According to r2SCAN, the (10-10) face of La3BeAlS7 (P63) (terminated by a half layer of Al, with S beneath) has an out-of-plane displacement of outer aluminum atoms (positive away from the slab centre) of -0.67 Å.

According to r2SCAN, the (010) face of Y3Ag2Al3 (Cmcm) (terminated by 2 Y, with 2 Al beneath) has an out-of-plane displacement of outer yttrium atoms (positive away from the slab centre) of -0.14 Å.

According to r2SCAN+U, the (010) face of betaII-lithium iron silicate (terminated by 2 Li, with 2 O beneath) has a surface energy per unit area of 0.54 J/m^2.

According to HSE06, substitutional indium on the zinc site (In_Zn) in Ruddlesden-Popper K3Zn2F7 has an E(1+/1−) - E_VBM of 5.16 eV and an E_CBM - E(1+/1−) of 1.47 eV.

At the r2SCAN+rVV10 level, the (110) face of Pb9O4Br10 (P4/n) (terminated by a half layer of PbBr, with Br beneath) shows an out-of-plane displacement of outer lead atoms (positive away from the slab centre) of -0.49 Å and an out-of-plane displacement of outer bromine atoms (positive away from the slab centre) of 0.44 Å.

According to r2SCAN with HSE06 band edges, K on Ba's site in Ba3Te2O9 (P63/mmc) (site 4f at 1/3 2/3 0.56) (remark: further charges may be stable) has an E(0/1−) - E_VBM of 0.86 eV and an E_CBM - E(0/1−) of 3.63 eV.

According to HSE06, the (010) face of TmWO4Cl (P-1) (Cl-terminated, with O beneath, from the bulk band edges) (remark: 4f levels left out) has an E_vac − E_CBM of 4.33 eV.

At the r2SCAN with HSE06 band edges level, O on N's site in Sr2PO3N (Pnma) (in the growth that favours it most) (remark: further charges may be stable) shows an E_f(q = +1, EF = E_VBM) of -2.42 eV and an E_f(q = -1, EF = E_VBM) of 5.13 eV.

At the r2SCAN level, the (201) surface of Sc4SeS3 (Cmmm) (ending in Sc over Sc2SeS3) shows an out-of-plane displacement of outer scandium atoms (positive away from the slab centre) of -0.24 Å.

Measurements on IrO2 (P42/mnm) find a formation enthalpy of -241.5 kJ/mol, or -0.8343 eV/atom (298 K). At the r2SCAN level, rutile-type iridium oxide shows a ΔHf of -0.95 eV atom⁻¹.

At the r2SCAN level, a neutral N vacancy in ZrTi3N4 (Pm-3m) (site 1b at 0.5 0.5 0.5, N-rich) shows a defect formation energy of 2.80 eV.

According to r2SCAN with HSE06 band edges, substitutional phosphorus on the silicon site (P_Si) in Sr3Ga3SbSi2O14 (P321) (in the growth that favours it most) (remark: further charges may be stable) has a defect formation enthalpy with the Fermi energy at midgap of -0.40 eV.

According to r2SCAN+rVV10, the (001) face of chalcostibite copper antimony disulfide (Sb-terminated, with S beneath) has an out-of-plane displacement of outer antimony atoms (positive away from the slab centre) of -0.09 Å.

At the r2SCAN with HSE06 band edges level, a missing oxygen atom (V_O) in strontium tungstate (P4/nbm) shows a number of unpaired electrons per defect of charge +2 of 0.00, a number of unpaired electrons per defect of charge +1 of 1, a number of unpaired electrons per defect of charge 0 of 0.00 and a number of unpaired electrons per defect of charge -1 of 1.

According to r2SCAN with HSE06 band edges, a missing scandium atom (V_Sc) in zircon-type scandium phosphate (in the growth that favours it most) has an E_f(q = +1, EF = E_VBM) of 6.53 eV, an E_f(q = -2, EF = E_VBM) of 9.33 eV and an E_f(q = -3, EF = E_VBM) of 11.46 eV.

At the r2SCAN level, the (001) surface of Ru2Ge3 (P-4c2) (ending in 2 Ge over Ru, from the bulk band edges) shows an ionization potential (IP) of 4.28 eV.

According to r2SCAN with HSE06 band edges, Cu on Ca's site in CaCu2O4 (I41/a) (in equilibrium with the phases into which the crystal would decompose) has a defect formation enthalpy with the Fermi energy at midgap of 1.98 eV.

According to PBE0, the silicon–tungsten complex (Si_Hf–W_Hf) in monoclinic hafnium oxide (remark: some electrons of Si_Hf–W_Hf(-3) may be the host's own; some electrons of Si_Hf(-2) may be the host's own) has a complex binding energy (> 0 is attractive) for (Si_Hf-W_Hf) (q = -3) formed from Si_Hf (q = -2) + W_Hf (q = -1) of -0.48 eV.

At the r2SCAN level, the (010) face of Sc2ZrO (Cmmm) (Sc-terminated, with ZrO beneath) shows a vacuum work function of 3.41 eV.

At the r2SCAN+rVV10 level, C14H12CoF2O6 (P21/c) shows a layer height h from lowest to highest nucleus of 14.32 Å, a layer-to-layer distance in the crystal of 14.46 Å and a shortest interlayer contact of 2.39 Å.

According to r2SCAN with HSE06 band edges, a missing sulfur atom (V_S) in Cu2HgIn2S5 (Cm) (site 2a at 0.5 0 0.79, in the growth that favours it most) has an E_f(q = +2, EF = E_VBM) of 1.34 eV, an E_f(q = 0, EF = E_VBM) of 1.13 eV and an E_f(q = -1, EF = E_VBM) of 2.24 eV.

At the HSE06 level, the (31-1) face of Mn2Sn3O8 (C2/m) (O-terminated, with SnO2 beneath, from the bulk band edges) shows an ionization potential (IP) of 6.55 eV.

At the r2SCAN with HSE06 band edges level, O on P's site in Ca3Ga2P4 (C2/c) (site 8f at 0.15 0.09 0.94, in the growth that favours it most) (remark: further charges may be stable) shows an E_f(q = +1, EF = E_VBM) of 1.21 eV, an E_f(q = 0, EF = E_VBM) of 2.14 eV and an E_f(q = -1, EF = E_VBM) of 3.05 eV.

At the HSE06 level, the (011) face of monoclinic wolframite-type copper tungstate (P2/c) (O-terminated, with Cu beneath, from the bulk band edges) shows an E_vac − E_CBM of 4.16 eV.